Simulation summary

Al diffusion along the coincidence interface between Ru (0001) and the N-terminated (111) face of TiN, coincidence-site match of 16:13 surface cells, θ = 13.9°, TiN strain 0.3%, 0.3% by PBEsol (remark: the same calculation in r2SCAN missed its lab check; an idealized interface) -> ΔE_sub of Al relative to the most stable Al state there 0.00 eV, energy of the Al–vacancy complex on Ru sites above the most stable Al configuration there 1.07 eV